Calculated properties

r²SCAN gives a (312)-oriented surface of tetragonal Bi₂Ti (space group I4/mcm, #140) an E_surf of 0.69 J m-2.

r2SCAN+rVV10 predicts that a neutral copper vacancy defect in tetragonal In₂CuAsTe₂ (space group I-4m2, #119) has a vacancy-induced change in total magnetic moment of 0.00 μ_B.

r²SCAN predicts that hexagonal GaW₂C (space group P6₃/mmc, #194) has a volume of 13.2 Å^3/atom.

r²SCAN predicts that CuP2 (space group P21/c) (no spin) has a density ρ of 4.35 g/cm^3 and a cohesive energy (E_coh) of 3.72 eV atom⁻¹. Experiment gives CuP2 (CuP2 type, P21/c) a density of 4.2 g/cm³ (298 K).

r²SCAN gives orthorhombic CuKO₂ (space group Cmcm, #63) a shear modulus of 19 GPa and a Young's modulus of 50 GPa.

r²SCAN gives a lithium interstitial defect in tetragonal NbHfO₄ (space group I4₁md, #109) (remark: may include the filling of a band) a binding energy of an extra lithium atom to the host lattice of 0.49 eV and a voltage for inserting one lithium atom of 0.49 V.

r2SCANh predicts that monoclinic Zn₂Ge₂AsP₃ (space group C2, #5) has a volume of 20.4 Å^3/atom.

r²SCAN gives a (10-10)-oriented surface of hexagonal OsRe (space group P-6m2, #187) an E_surf of 3.41 J m-2.